Calculated properties

According to DFT (r2SCAN), the IrTe2/3C-SiC(100) interface has an interface energy of 1.63 J/m². According to r2SCAN+rVV10, ZnGeN2(010) [Pna2_1] deposited on SnWO4(010) [Pnna] has a work of separation of 1.14 J/m², a shortest distance across of 2.13 Å and an interface dipole of 0.85 eV. At the r2SCAN+rVV10 level, YPtSb(100) [F-43m] deposited on MgO(100) [Fm-3m] shows a work of separation of 0.68 J/m², a shortest distance across of 2.28 Å and an interface dipole of 1.20 eV. At the DFT (r2SCAN) level, the LaSi2/InAlAs2(110) interface shows an interface energy of -0.15 J/m². At the DFT (r2SCAN) level, Mn3Ta/a-ZrO2 (remark: a learned potential made the glass) shows a work function of the parted electrode of 4.157 eV and a unrelaxed work of separation of 3.235 J/m². According to DFT (r2SCAN), the Hf2Pd/AlN(0001) interface has an interface energy of 1.87 J/m². According to dielectric-dependent PBE0, amorphous Si0.8Zr0.2O2 on monolayer WS2 (remark: a learned potential made the glass; this method failed its lab check) has a computed insulator gap of 8.981 eV. At the r2SCAN+rVV10 level, Pd2Si(0001) [P-62m] deposited on Pt2Si3(0001) [P6_3/mmc] shows a work of separation of 2.85 J/m², a shortest distance across of 2.51 Å and a contact potential of -0.07 eV. According to r2SCAN+rVV10 with HSE06 band edges, monolayer MoTe2 on Pb(110) (remark: this method failed a lab check: a barrier's change between two contacts, against spectra) has an electron barrier of 0.409 eV and a hole barrier of 0.967 eV. According to DFT (r2SCAN), PdZr/a-Al2O3 (remark: a learned potential made the glass) has a work function of the parted electrode of 3.542 eV and a unrelaxed work of separation of 2.794 J/m². At the r2SCAN+rVV10 with HSE06 band edges level, Ag(111) [Fm-3m] deposited on Au2O3(010) [Fdd2] (remark: this method failed a lab check: a barrier's change between two metals on one substrate) shows an electron barrier of 1.46 eV and a hole barrier of 1.04 eV. According to r2SCAN with HSE06 band edges, the AuAl2/InP(110) interface (remark: this method failed a lab check: a barrier's change between two contacts on one III–V crystal; this method failed a lab check: a barrier's change between two nitrides or other such compounds on Si or Ge) has an electron barrier of 0.04 eV and a hole barrier of 1.30 eV.